Formula, Space group, Case, Theory, Result
Mo₄S₄SeTe₃, No. 8, (100)-plane biaxial strain: +0.8%, PBE+D3(BJ), longest distance from Te to its first shell of neighbours 2.716 Å; strain normal to the (100) plane -0.338 %
IrTe₂, No. 12, (001)-plane biaxial strain: +1%, DFT-r2SCAN, longest distance from Te to its first shell of neighbours 2.970 Å; strain normal to the (001) plane -1.127 %
Pt₃TeSe₅, No. 8, (010)-plane biaxial strain: +1.6%, PBE+D3(BJ), longest distance from Te to its first shell of neighbours 2.670 Å; strain normal to the (010) plane -0.882 %
Cd3MnTe4, Pmm2, +4.5% biaxial strain in the (001) plane, DFT-r2SCAN, longest distance from Te to its first shell of neighbours 2.872 Å; strain normal to the (001) plane -6.432 %
MgMnTe₂, No. 8, +1.5% axial strain in the [001] direction, DFT-PBEsol, longest distance from Te to its first shell of neighbours 2.814 Å; mean transverse strain -0.514 %
Sb₂As₂Se₃Te₃, No. 6, -1.2% axial strain in the [100] direction, PBE+D3(BJ), longest distance from Te to its first shell of neighbours 3.239 Å; mean transverse strain 0.575 %
Pb₂Sn₄Se₃Te₃, No. 10, (001)-plane biaxial strain: -3.6%, DFT-PBEsol, longest distance from Te to its first shell of neighbours 3.165 Å; strain normal to the (001) plane 4.027 %
VPtTe4, P2/m, -1% biaxial strain in the (001) plane, PBE+D3(BJ), longest distance from Te to its first shell of neighbours 2.744 Å; strain normal to the (001) plane 1.087 %
LiAuTe, No. 70, +3% axial strain in the [010] direction, DFT-PBE, longest distance from Te to its first shell of neighbours 2.947 Å; mean transverse strain -1.257 %
ordered Sn₀.₅Ge₀.₅Te, No. 8, (001)-plane biaxial strain: +1.5%, DFT-PBEsol, longest distance from Te to its first shell of neighbours 3.274 Å
Hg₂ZnTe₃, No. 44, +3% axial strain in the [010] direction, DFT-PBE, longest distance from Te to its first shell of neighbours 2.907 Å; mean transverse strain -0.914 %
Mo2STe3, Imm2, +0.5% biaxial strain in the (010) plane, r2SCAN+rVV10, longest distance from Te to its first shell of neighbours 2.742 Å; strain normal to the (010) plane -0.272 %